DFT results

When AuAsOS in P2<sub>1</sub>, No. 4 is calculated with r²SCAN, the elastic constant (C11) is 38.8 GPa, the elastic constant (C12) is 12.3 GPa, the elastic constant (C13) is 6.5 GPa, the elastic constant (C22) is 24.8 GPa, the elastic constant (C23) is 8.0 GPa and the elastic constant (C33) is 35.7 GPa.
When TiTl<sub>2</sub>BrCl<sub>5</sub> in I4mm, No. 107 is calculated with r2SCAN+rVV10, the nearest neighbours (Ti–Cl) is 2.33 Å, the nearest neighbours (Ti–Br) is 2.53 Å and the nearest neighbours (Tl–Br) is 3.44 Å.
We ran r²SCAN on PtRhSr<sub>2</sub>Ba<sub>6</sub> in Fm-3m, No. 225 and found that its formation energy is -0.3 eV per atom.
When C<sub>12</sub>H<sub>23</sub>PSe in P-1, No. 2 is calculated with r2SCAN+rVV10, the electron density of states mass is 2.7 m_e, the effective density of conduction states at 300 K is 1.1e+20 per cm³, the distance to the next conduction band is 0.01 eV, the hole mass is 25 m_e, the hole density of states mass is 15 m_e and the effective density of valence states at 300 K is 1.4e+21 per cm³.
When Pt<sub>6</sub>RhTi in P4/mmm, No. 123 is calculated with r²SCAN, the volume is 15 Å³ per atom.
When TcCs<sub>2</sub>I<sub>4</sub>Br<sub>2</sub> in C2/m, No. 12 is calculated with r2SCAN+rVV10, the formation energy is -1.1 eV per atom.
When CrAlGaF<sub>6</sub> in C2, No. 5 is calculated with r2SCAN+U, the quadrupole coupling size (Al) is 1.49 MHz, the highest NQR line (Al) is 0.442 MHz, the field gradient Vzz (Cr) is -6.04 ×10²¹ V/m², the field gradient's asymmetry (Cr) is 0.52, the quadrupole coupling size (Cr) is 21.9 MHz and the highest NQR line (Cr) is 11.4 MHz.
When C<sub>26</sub>H<sub>34</sub>N<sub>4</sub> in P-1, No. 2 is calculated with HSE, the computed band gap is 2.3 eV.
We ran r²SCAN on GaCoSc<sub>2</sub> in Fm-3m, No. 225 and found that its electrons per atom (filled shells, Ga 4p) is 2.9 and its band centre from the Fermi level (filled shells, Ga 4p) is -2.27 eV.
When AuPtScY in F-43m, No. 216 is calculated with r²SCAN, the states at Fermi level with spin-orbit coupling is 0.54 per eV per atom.
When ordered LiZr<sub>0.5</sub>Ti<sub>0.5</sub>RhSn in P-4m2, No. 115 is calculated with r²SCAN, the hole mass (in the ab plane) is 0.88 m_e and the hole mass (along c) is 1.8 m_e.
We ran r2SCAN+rVV10 on In<sub>4</sub>Hg<sub>3</sub>I<sub>4</sub> in P-1, No. 2 and found that its electrons per atom (filled shells, Hg 5d) is 10, its band centre from the valence band top (filled shells, Hg 5d) is -6.49 eV, its electrons per atom (filled shells, In 5s) is 1.8, its band centre from the valence band top (filled shells, In 5s) is -3.72 eV, its electrons per atom (filled shells, In 5p) is 1.4 and its electrons per atom (filled shells, I 5p) is 5.2.